a dangling bond of Si3≡Si• type near the Si(001)/HfO₂ interface (0.7 Å into the Si from interface 2, the lower (001) face of Si against HfO2, total charge -1, reaction: Si-H → bare Si + H in a nearby bond) was studied in r2SCAN (remark: one path at one site in one model; the same calculation in HSE06 missed its lab check), where its energy of the transition state relative to the neutral passivated site alone and an electron at the conduction edge of Si equals 1.86 eV.